Within r2SCAN+rVV10, a Si atom (in C4H12NSi; bonded to 2 H and N, and to N of the surface) of the adsorbed product of the step SiH2(NEt2)2 → SiH2(NEt2)* + NEt2* on pristine TiN(100) (coverage 0.86 × 10¹⁴ cm⁻²) (remark: the program warned about the relaxation's electronic state; the product may have lower forms) is found to have a distance from Si to its nearest bonded H neighbour of 1.49 Å, a maximum Si–H bond length of 1.53 Å, a Si-N bond distance of 1.75 Å, a r(Si_ads–N_surf) of 1.70 Å and a perpendicular height above the outermost heavy atom of the adsorbate-free substrate of 1.8 Å.